Computed values

vacant O site near the boundary between non-crystalline La2O3 and non-crystalline SiO2 (d = 0.8 Å from interface 2 into a-La2O3, first shell 3 La / 1 Si) was studied in TASK (remark: one site in one model; the defect moves or rebonds away from this site; a nearby site is lower; a lower state of another sort isn't counted; not converged with the cell's size; a lower structure may be missing; the same calculation in HSE06 missed its lab check), where its thermodynamic charge-state transition energy (+2/+1) measured from the valence band top of amorphous La2O3 equals 1.25 eV.
extra H atom at an interstitial site near the amorphous La2O3/amorphous HfO2 interface (within amorphous HfO2, 2.6 Å off interface 1, attached to 1 O in charge state q = +1, to 1 Hf and 2 La in charge state q = -1) was studied in TASK (remark: one site in one model; not converged with the cell's size; its depth differs with its charge; the same calculation in HSE06 missed its lab check), where its thermodynamic charge-state transition energy (+1/-1) measured from the valence band top of amorphous La2O3 equals 2.45 eV.